## orthorhombic Sc2TeS2 in Immm
r2SCAN+rVV10 results
compliances at 0 K (S11): 10.7 1/TPa
compliances at 0 K (S22): 7.02 1/TPa
compliances at 0 K (S33): 15.7 1/TPa
compliances at 0 K (S12): -1.33 1/TPa
compliances at 0 K (S13): -3.84 1/TPa
compliances at 0 K (S23): -2.25 1/TPa

## MnP-type rhodium silicide
DFT-r2SCAN results
compliances at 0 K (S22): 6.84 1/TPa
compliances at 0 K (S12): -0.99 1/TPa
compliances at 0 K (S23): -2.76 1/TPa